Formula	Symmetry	System	Functional	Remark	Result
gaseous CF3COF	-	name: trifluoroacetyl fluoride	binary-encounter-Bethe (BEB) theory on Hartree-Fock orbitals with an ωB97M-V threshold	not checked against measurements	electron-impact ionisation rate coefficient for Maxwellian electrons at kT = 2 eV 1.5e-17 m³/s; electron-impact ionisation rate coefficient for Maxwellian electrons at kT = 3 eV 2.2e-16 m³/s; electron-impact ionisation rate coefficient for Maxwellian electrons at kT = 5 eV 2.7e-15 m³/s; electron-impact ionisation rate coefficient for Maxwellian electrons at kT = 10 eV 2.5e-14 m³/s
a-Al₂O₃ with a surface OH coverage of 7.2 per nm²	-	MoO2Cl2 adsorbed on a full inhibitor layer of CF3COOH (bound by CF3COOH + OH* → C2O2F3* + H2O; 3.6 per nm²), simulation cell cross-section 1.11 nm²	rev-vdW-DF2//r2SCAN+rVV10	not checked against measurements; one patch of a glass that a learned potential made; the slab has a lower form	molecular E_ads, negative for exothermic adsorption -0.49 eV
low-density amorphous InGaZnO₄ (5.53 g/cm³)	-	O atom (bonded to 1 In and 1 Ga at 1.80 to 2.00 Å), non-defective cell, melt-quench realization 6	HSE06 on r2SCAN geometries	such values missed their lab check; a learned potential made the glass	¹⁷O C_Q 5.11 MHz
gas-phase EI fragmentation TaCl₂Br₂ + e⁻ → [TaClBr₂]⁺ + Cl + 2e⁻	-	-	PBE0-D3(BJ)//ωB97X-D3(BJ)	not checked against measurements	0 K thermochemical threshold energy 11.78 eV
gaseous SiF2(NH2)2	-	name: diaminodifluorosilane	binary-encounter-Bethe (BEB) theory on Hartree-Fock orbitals with an ωB97M-V threshold	not checked against measurements	total electron ionization (EI) cross-section maximum 8.97 Å²; electron energy at which the ionization cross section peaks 94 eV
β-silicon nitride	-	H–Ti complex (Hᵢ–Ti_Si), charge -2, spin 1/2, about Cs symmetry, nucleus: Si with 4 N at 1.63 to 1.76 Å, 3.02 Å from the atom with the most spin, mean of 2 alike	PBEsol on HSE06 geometries	the isotropic part lacks core polarization	Si-29 contact hyperfine constant -2.10 MHz; anisotropic ²⁹Si hyperfine constant b (A∥ = a + 2b) 0.87 MHz
gaseous CH3	-	10 Pa in 100 Pa of N2	unimolecular rate theory on ωB97M(2)//PBE0-D3(BJ)	the same calculation in ωB97M-V missed its lab check on main-group rates	log10(k_max / s⁻¹) for total one-step unimolecular decomposition at 100 °C, with k_max an upper bound -52.4; log10(k_max / s⁻¹) for total one-step unimolecular decomposition at 200 °C, with k_max an upper bound -39.0; log10(k_max / s⁻¹) for total one-step unimolecular decomposition at 300 °C, with k_max an upper bound -30.3; log10(k_max / s⁻¹) for total one-step unimolecular decomposition at 400 °C, with k_max an upper bound -24.1
Li-Ti co-doped wurtzite AlN with 8.33% Li and 16.7% Ti on the cation sites	-	fully relaxed Al₃₆Ti₈Li₄N₄₈ supercell, one special quasi-random structure	r2SCAN+rVV10	-	average effective coordination number of N 3.9; mean interatomic distance from N to its bonded neighbors 1.902 Å
substitution of H₂O in [MoCl(H₂O)₅]²⁺ by Cl⁻ to give [MoCl₂(H₂O)₄]⁺ in water	-	-	PBE0-D3(BJ)/SMD//B3LYP-D4 with 12 explicit outer waters	the same calculation in ωB97M-V/SMD missed its lab check; the method's mean absolute error on like measurements is 2.2 log units	log10 K_assoc at T = 25 °C 1.1
clean tungsten (110) surface	-	ordered monolayer of the thiol C12H10S (R-SH → RS* + ½ H2, R = biphenyl-4-yl), packing density 4.72 molecules/nm², 2 per supercell	rev-vdW-DF2	this kind of calculation missed its lab check; such changes were mostly too negative	change in work function after coating (Δφ) -1.94 eV
alpha-germanium	-	lattice vacancy (V_Ge), spin-polarized, total moment 1 μB at charge state -3 and 0 μB at charge state -4	DD-r2SCAN	one charge would lose its carrier to a band; such values missed their lab check	structural relaxation energy of the q = -3 state from the atomic positions of the q = -4 state 0.05 eV; Huang–Rhys factor S for relaxation in charge state -3 from the geometry of charge state -4 4.9; ħΩ (charge -3, -3/-4 configuration coordinate) 11 meV; structural relaxation energy of the q = -4 state from the atomic positions of the q = -3 state 0.07 eV; Huang–Rhys factor S for relaxation in charge state -4 from the geometry of charge state -3 5.7; ħΩ (charge -4, -3/-4 configuration coordinate) 11 meV
amorphous phase of In-Ga-Zn-O with 5:1:6 cation stoichiometry	-	In atom (bonded to 6 O at 2.11 to 2.32 Å), non-defective cell, melt-quench realization 4	r2SCAN with semicore states	such values missed their lab check, which had only other elements; a learned potential made the glass	¹¹⁵In quadrupole coupling C_Q (eQV_zz/h) -203 MHz
ligand redistribution Si(CH₃)₄(g) + BH₃(g) → SiH(CH₃)₃(g) + BH₂CH₃(g)	-	-	r2SCAN-D4//ωB97X-D3(BJ)	not checked against measurements	ΔrH(298 K) -12.6 kJ mol⁻¹
LiAg₂Al	No. 225	at the r2SCAN equilibrium geometry	r2SCAN+SOC + Boltzmann transport with a constant relaxation time	the same calculation in r2SCAN missed its lab check on Hall coefficients for a constant mean free path	low-field Hall coefficient R0 at T = 295 K 0.436 ×10⁻¹⁰ m³/C
solution equilibrium [Ru(H₂O)₆]^3+ + C₂H₈N₂ <=> [Ru(C₂H₈N₂)(H₂O)₄]^3+ + 2 H₂O with water as the solvent	-	ligand, in any protonation state: ethylenediamine	LC-ωPBE-D3(BJ)/SMD//B3LYP-D4 with no outer waters	the same calculation in ωB97M-V/SMD missed its lab check; the method's mean absolute error on like measurements is 8.8 log units	log10 K_assoc at T = 25 °C 31.1
a-SiO₂ with a surface OH coverage of 4.1 per nm²	-	AlCl3 adsorbed on a full inhibitor layer of (dimethylamino)trimethylsilane (bound by SiMe3(NMe2) + H* → SiC3H9* + C2H7N; 2.8 per nm²), less one molecule per cell,, simulation cell cross-section 1.45 nm²	transition-state theory on ωB97M-V//r2SCAN+rVV10	not checked against measurements; one patch of a glass that a learned potential made; the slab has a lower form; with estimated vibrations	Ea(molecular desorption, 250 °C) in the Arrhenius rate law 1.52 eV; log10[k_des,mol (s⁻¹)] at 150 °C 0.0; log10[k_des,mol (s⁻¹)] at 250 °C 3.5; log10[k_des,mol (s⁻¹)] at 350 °C 5.8
amorphous HfO2 with 6.7 OH per nm²	-	C atom (bonded to 2 H, N and C) of intact adsorbed BuNH2, coverage 0.84 per nm²	HSE06 ΔSCF on r2SCAN+rVV10 geometries	its lab check passed, but had no case like this; one small patch, and a learned potential made the glass	C 1s core ionization energy (relative to the vacuum level of the surface with no adsorbate, calibrated using one experimental peak) 290.72 eV
interstitial B at the Σ3 (112)[1-10] symmetric tilt grain boundary in CsCl-type NiAl	-	one solute atom per 0.80 nm²	RPBE	not checked against measurements	change in Griffith work of interfacial separation per solute atom (Rice-Wang, negative if embrittling), solute at the energetically preferred site on either fracture surface -0.38 eV
single N-for-O substitution in an amorphous oxide with cation composition In:Ga:Zn = 2:1:3	-	site mean	HSE	a learned potential made the glass; not checked against measurements, and a related check on crystals missed; a single hole may be bound too weakly	correlation energy U including structural relaxation -0.07 eV
dissociation of adsorbed SiHF₃ into adsorbed SiHF₂ and F on Si/Ti-terminated C54 TiSi₂(131) (a < b < c setting)	-	-	r2SCAN+rVV10//rev-vdW-DF2	the same calculation in rev-vdW-DF2 missed its lab check; the barrier may be too low, as DFT didn't follow the whole path	activation energy from the adsorbed reactant 0.07 eV; transition-state energy referenced to the vapor-phase reactant -1.30 eV
hydroxylated m-ZrO₂(1̄11) surface (4.5 bridging OH/nm²)	-	reaction O-H* + MoO2Cl2 → O-MoO2Cl* + HCl at a full inhibitor layer of butylphosphonic acid (bound by BuPO3H2 + OH* → PC4H10O3* + H2O; 4.5 per nm²), 1.33 nm² periodic slab, gas held at 10 Pa	transition-state theory on r2SCAN+rVV10	not checked against measurements; from a constrained structure, not a true saddle; the reference layer relaxed to a lower form; with estimated vibrations	log10 of the forward prefactor in s⁻¹ at 400 °C, with the adsorbed state as the initial state 11.0; lg(k/s⁻¹) for the reaction starting from the adsorbed state, 400 °C -14.2
bare TiN(100) surface	-	reaction RuO4 → RuO3* + O* at a full inhibitor layer of 1,2,4-triazole (bound by triazole → C2H2N3* + ½ H2; 5.6 per nm²), simulation cell cross-section 1.78 nm²	rev-vdW-DF2//r2SCAN+rVV10	not checked against measurements	final-state energy with products adsorbed, relative to reactants at infinite separation -0.73 eV
Si–Si bond rupture in aqueous medium with H₃PO₄ as the etching species (silicon represented by the cluster SiH(SiH₃)₂–SiH₃)	-	explicit solvation by 3 extra waters, 1 molar etchant, direct channel, not via an adduct	LC-ωPBE-D3(BJ)/SMD//B3LYP-D4	this method missed its lab check	Δ‡G at 25 °C (greatest increase from the reactants or any preceding local minimum) 155.0 kJ mol⁻¹; lg(k/s⁻¹) per bond from Eyring theory at 25 °C and c(etchant) = 1 mol/L -14.4
second intermediate in the aqueous cleavage of the Sn-O bond of Sn(CH3)(OH)2-OSn(OH)2CH3 (a cluster model of a tin-oxo resist) by H3PO4	-	3 further explicit waters, etchant at 1 mol/L, a path on which the metal first binds the new group; at this point: with the bond whole and a new group other than water on the metal	ωB97M-V/SMD//B3LYP-D4	-	Wiberg index of the scissile Sn–O bond to the leaving group 0.48; q_IAO(central Sn) 1.85 e; IAO charge on the leaving O -0.85 e